DFT results

Task: estimate the r²SCAN shifted to the HSE06 gap result for triclinic Rb₂IClF₆ (space group P1).
Answer: n∞ 1.61, ε∞ 2.59, n at 589 nm 1.64, Δn(λ → ∞) 0.072, birefringence at 589 nm 0.095 and Abbe number 27

Task: estimate the r²SCAN shifted to the HSE06 gap result for Pb4Sn3WO13 (space group R3m).
Answer: n∞ 2.32, ε∞ 5.37, n at 589 nm 2.44, Δn(λ → ∞) 0.059, birefringence at 589 nm 0.083 and optical absorption edge at 1 μm⁻¹ (direct transitions only) 3.05 eV

Task: estimate the r²SCAN shifted to the HSE06 gap+SOC result for cubic Fr₂TlAsCl₆ (space group Fm3̄m).
Answer: n∞ 2.20, ε∞ 4.85, n at 589 nm 2.50, optical absorption edge at 1 μm⁻¹ (direct transitions only) 1.57 eV, calculated absorption onset energy minus bandgap 0.15 eV and optical absorption edge at 10 μm⁻¹ (direct transitions only) 2.62 eV

Task: estimate the r²SCAN shifted to the HSE06 gap result for monoclinic Tl₂PaF₇ (space group C2/c).
Answer: n∞ 1.80, ε∞ 3.23, n at 589 nm 1.83, Δn(λ → ∞) 0.047, birefringence at 589 nm 0.052 and Abbe number 31

Task: estimate the r²SCAN shifted to the HSE06 gap result for monoclinic SmEr₃S₆ (space group P2₁/m).
Answer: n∞ 2.50, ε∞ 6.24, n at 589 nm 2.67, Δn(λ → ∞) 0.025, birefringence at 589 nm 0.038 and optical absorption edge at 1 μm⁻¹ (direct transitions only) 2.49 eV

Q: What does r²SCAN shifted to the HSE06 gap give for monoclinic Na₂Mn₂Se₃ (space group C2/c)?
A: The n∞ is 2.23, the ε∞ is 4.95, the n at 589 nm is 2.37, the Δn(λ → ∞) is 0.055, the birefringence at 589 nm is 0.073 and the Abbe number is 10.

Task: estimate the r²SCAN shifted to the HSE06 gap result for rhombohedral Dy₆TeO₁₂ (space group R3̄).
Answer: n∞ 1.92, ε∞ 3.70, n at 589 nm 1.95, Δn(λ → ∞) 0.021, birefringence at 589 nm 0.021 and Abbe number 46

Task: estimate the r²SCAN shifted to the HSE06 gap result for monoclinic Ba₂MgF₆ (space group P2₁/c).
Answer: n∞ 1.47, ε∞ 2.17, n at 589 nm 1.48, Δn(λ → ∞) 0.013, birefringence at 589 nm 0.014 and Abbe number 95

Task: estimate the r²SCAN shifted to the HSE06 gap result for triclinic MgGe₂O₅ (space group P1̄).
Answer: n∞ 1.82, ε∞ 3.32, n at 589 nm 1.85, Δn(λ → ∞) 0.042, birefringence at 589 nm 0.043 and Abbe number 51

Task: estimate the r²SCAN shifted to the HSE06 gap result for monoclinic KBi(CO₃)₂ (space group C2/c).
Answer: n∞ 1.76, ε∞ 3.11, n at 589 nm 1.79, Δn(λ → ∞) 0.131, birefringence at 589 nm 0.139 and Abbe number 38

Q: What does r²SCAN+U shifted to the HSE06 gap give for monoclinic ZnCr₂(PO₄)₂ (space group C2/c)?
A: The n∞ is 1.71, the ε∞ is 2.92, the n at 589 nm is 1.73, the Δn(λ → ∞) is 0.022, the birefringence at 589 nm is 0.022 and the Abbe number is 51.

Q: What does r²SCAN+U shifted to the HSE06 gap give for triclinic CaY₂MoO₆ (space group P1)?
A: The n∞ is 2.05, the ε∞ is 4.21, the n at 589 nm is 2.14, the Δn(λ → ∞) is 0.097, the birefringence at 589 nm is 0.145 and the optical absorption edge at 1 μm⁻¹ (direct transitions only) is 2.18 eV.